Simulation summary

According to r2SCAN, BaCr2O4 (P21/m) has a heat of formation of -2.63 eV atom⁻¹.
At the r2SCAN level, Mn₂ScO₅ (Cmcm, orthorhombic) shows a mean atomic volume of 11.4 Å³ per atom.
At the r2SCAN level, NaMn(CN)₃ (R-3, rhombohedral) shows a highest magnetic moment on any atom of 4.13 μB, a spontaneous magnetization of 0.20 T and a lowest energy among non-FM spin configurations, referenced to FM of 17 meV per magnetic atom.
At the PBEsol+DMFT at 600 K level, MnInO₃ (Cc, monoclinic) (double counting: following, kelvin: 600) shows a magnetic-ion contribution to the states at the poorer edge of that gap of 62 %.